According to DFT-PBEsol, trigonal BaTiAs<sub>2</sub>O<sub>8</sub> in P-3m1, #164 has a Debye temperature derived from elastic moduli of 401.3 K.

At the GAM level, rhombohedral Cs<sub>2</sub>Ge<sub>2</sub>O<sub>3</sub> in R-3m, #166 shows a Debye temperature derived from elastic moduli of 223.0 K.

According to PET-OMat-S (machine-learned potential), orthorhombic Cu<sub>3</sub>Ni<sub>3</sub>Sn<sub>2</sub> in Fmmm, #69 has a Debye temperature derived from elastic moduli of 313.6 K.

According to DFT-PBEsol, orthorhombic Ti<sub>3</sub>Ta<sub>2</sub>NbW<sub>3</sub>Al<sub>3</sub> in Imm2, #44 has a Debye temperature derived from elastic moduli of 316.7 K.